| Formula | Symmetry | Case | Functional | Remark | Result |
|---|---|---|---|---|---|
| t-HfO2 | - | (101) surface plane, 8.8 Å thick layer | HSE06 | - | surface energy σ 1.20 J/m2 |
| 1T-HfS2 | P-3m1 | sheet, 1 layer | r2SCAN+D3(BJ) | - | average nearest-neighbor distance 2.537 Å; vertical distance between the top and bottom atoms 2.866 Å; length of lattice vector a 3.627 Å |
| Li3Ba3SbBi2 | P-62m | - | HSE06 | - | effective mass of electrons 0.29 m0 |
| Ga4BAs3Sb2 | R3m | point defect v_As× (site 1 of 3), cell size N_atoms = 40 | r2SCAN+D3(BJ) | doubtful: the moment doesn't fit the electron count, so bands are partly filled on this k-mesh | total spin moment ms of the cell 0.556 Bohr magnetons; largest on-site spin moment 0.089 Bohr magnetons |
| FeB | Cmcm | point defect Zr_Fe, 1 of 12 replaced | HSE06 | - | density of states N(E) averaged over approximately EF ± 0.4 eV 0.226 states/eV per atom; spin polarisation in the vicinity of the Fermi level -22.80 %; total spin moment ms of the cell 30.42 Bohr magnetons; largest on-site spin moment 3.037 Bohr magnetons |
| SrLa2SnO6 | P21/c | Al substituting for Sn, 1 in 4 | HSE06 | - | computed largest energy gap near the Fermi level 2.747 eV; computed gap between the highest occupied and lowest unoccupied levels 0.406 eV; total spin moment ms of the cell 0.999 Bohr magnetons; largest on-site spin moment 0.362 Bohr magnetons |
| Zr2TiAu | P4/mmm | - | BEEF-vdW | - | density of states N(E) averaged over approximately EF ± 0.2 eV 0.903 states/eV per atom; mean Fermi speed 2.567 10⁵ m/s |
| HfZr2Ti3Sn3 | Amm2 | - | MS-B86bl | - | ΔHf -0.49 eV/atom |